{"compound": "hexagonal CdSe", "system": "(10-10) surface, d_slab = 11.4 Å", "method": "r2SCAN", "mean distance to the nearest neighbour [Å]": 2.602, "distance between the film's outermost nuclei [Å]": 9.252, "shortest distance between two atoms [Å]": 2.533}
{"compound": "LiScO2", "space_group": "P41212", "system": "(001) surface, 6.6 Å film", "method": "r2SCAN", "mean distance to the nearest neighbour [Å]": 1.909, "distance between the film's outermost nuclei [Å]": 5.000, "shortest distance between two atoms [Å]": 1.852}
{"compound": "orthorhombic LaO3Ti", "system": "(001) surface, d_slab = 5.5 Å", "method": "PBEsol", "mean distance to the nearest neighbour [Å]": 2.006, "distance between the film's outermost nuclei [Å]": 4.553, "shortest distance between two atoms [Å]": 1.863}
{"compound": "anti-Ruddlesden-Popper Ca4OP2", "system": "(100) surface, d_slab = 6.8 Å", "method": "r2SCAN", "mean distance to the nearest neighbour [Å]": 2.508, "distance between the film's outermost nuclei [Å]": 4.968, "shortest distance between two atoms [Å]": 2.243}
{"compound": "TiGe2", "system": "(010) film, about 11 Å thick, with Si for the outermost Ge", "method": "PBEsol", "mean distance to the nearest neighbour [Å]": 2.586, "height between the outermost atoms [Å]": 9.448, "distance from a replaced site to the nearest atom of the rest of the film [Å]": 2.581}
{"compound": "Ca2N", "space_group": "R-3m", "system": "(11-20) surface, d_slab = 7.1 Å", "method": "PBEsol", "mean distance to the nearest neighbour [Å]": 2.219, "distance between the film's outermost nuclei [Å]": 5.365, "shortest distance between two atoms [Å]": 2.174}
{"compound": "2H-MoTe2", "space_group": "P63/mmc", "system": "sheet, 3 layers", "method": "rev-vdW-DF2", "mean distance to the nearest neighbour [Å]": 2.738, "height between the outermost atoms [Å]": 17.75, "mean spacing of the layers [Å]": 7.060}
{"compound": "SiGe3H", "system": "sheet, with Cl for the outermost H", "method": "PBEsol", "mean distance to the nearest neighbour [Å]": 2.308, "height between the outermost atoms [Å]": 14.85, "distance from a replaced site to the nearest atom of the rest of the film [Å]": 2.162}
{"compound": "Mo3SnTe8", "space_group": "Pm", "system": "sheet, 1 layer", "method": "PBE+D3(BJ)", "mean distance to the nearest neighbour [Å]": 2.778, "height between the outermost atoms [Å]": 11.30, "lattice constant a [Å]": 3.503, "lattice constant b [Å]": 6.259}
{"compound": "F4FeMg", "space_group": "Cmmm", "system": "(100) surface, d_slab = 10.0 Å", "method": "PBEsol", "mean distance to the nearest neighbour [Å]": 1.977, "distance between the film's outermost nuclei [Å]": 9.234, "shortest distance between two atoms [Å]": 1.879}
{"compound": "GeNi2Si", "space_group": "P21/m", "system": "(001) surface, d_slab = 11.5 Å", "method": "PBE", "mean distance to the nearest neighbour [Å]": 2.313, "distance between the film's outermost nuclei [Å]": 10.46, "shortest distance between two atoms [Å]": 2.270}
{"compound": "C3Si2Ta", "space_group": "P3m1", "system": "(11-20) surface, d_slab = 4.7 Å", "method": "PBEsol", "mean distance to the nearest neighbour [Å]": 1.862, "distance between the film's outermost nuclei [Å]": 3.356, "shortest distance between two atoms [Å]": 1.799}
{"compound": "HfPtSi", "space_group": "F-43m", "system": "(110) surface, d_slab = 4.3 Å", "method": "PBE", "mean distance to the nearest neighbour [Å]": 2.535, "distance between the film's outermost nuclei [Å]": 2.151, "shortest distance between two atoms [Å]": 2.496}
{"compound": "GeSiW2", "space_group": "P-6m2", "system": "(11-20) surface, d_slab = 7.8 Å", "method": "PBEsol", "mean distance to the nearest neighbour [Å]": 2.488, "distance between the film's outermost nuclei [Å]": 6.845, "shortest distance between two atoms [Å]": 2.435}
{"compound": "MoS5SeW2", "space_group": "Cm", "system": "2D sheet, 2 layers thick", "method": "r2SCAN+D3(BJ)", "mean distance to the nearest neighbour [Å]": 2.414, "height between the outermost atoms [Å]": 9.584, "mean spacing of the layers [Å]": 6.295}
{"compound": "NbWCr2N2", "space_group": "P4/nmm", "system": "(100) surface, 6.0 Å film", "method": "PBE", "remark": "doubtful", "mean distance to the nearest neighbour [Å]": 1.951, "distance between the film's outermost nuclei [Å]": 5.018, "shortest distance between two atoms [Å]": 1.835}
{"compound": "Fe2P-type GePt2", "system": "(10-10) surface, d_slab = 5.9 Å", "method": "PBE", "mean distance to the nearest neighbour [Å]": 2.478, "distance between the film's outermost nuclei [Å]": 4.118, "shortest distance between two atoms [Å]": 2.463}
{"compound": "MoCo2B4", "space_group": "Immm", "system": "(001) surface, 12.4 Å film", "method": "PBE", "mean distance to the nearest neighbour [Å]": 1.936, "distance between the film's outermost nuclei [Å]": 10.67, "shortest distance between two atoms [Å]": 1.788}
{"compound": "Fe2HfMoSb2", "space_group": "R3m", "system": "(11-20) surface, d_slab = 6.3 Å", "method": "PBEsol", "remark": "doubtful", "mean distance to the nearest neighbour [Å]": 2.456, "distance between the film's outermost nuclei [Å]": 4.524, "shortest distance between two atoms [Å]": 2.324}
{"compound": "WAs2", "space_group": "C2/m", "system": "(100) surface, 15.8 Å film", "method": "PBEsol", "mean distance to the nearest neighbour [Å]": 2.547, "distance between the film's outermost nuclei [Å]": 14.22, "shortest distance between two atoms [Å]": 2.442}
{"compound": "Pt2GeSi", "space_group": "Pmn21", "system": "(100) surface, 5.4 Å film", "method": "PBEsol", "mean distance to the nearest neighbour [Å]": 2.404, "distance between the film's outermost nuclei [Å]": 3.811, "shortest distance between two atoms [Å]": 2.362}
{"compound": "rhombohedral GeTe", "system": "(11-20) surface, d_slab = 8.5 Å", "method": "PBE", "mean distance to the nearest neighbour [Å]": 2.800, "distance between the film's outermost nuclei [Å]": 6.541, "shortest distance between two atoms [Å]": 2.785}
{"compound": "AlAs", "system": "(110) surface, d_slab = 8.1 Å", "method": "PBE", "mean distance to the nearest neighbour [Å]": 2.456, "distance between the film's outermost nuclei [Å]": 6.565, "shortest distance between two atoms [Å]": 2.446}
{"compound": "YbZrSi2", "space_group": "Amm2", "system": "(010) surface, 4.1 Å film", "method": "PBE", "mean distance to the nearest neighbour [Å]": 2.614, "distance between the film's outermost nuclei [Å]": 2.882, "shortest distance between two atoms [Å]": 2.408}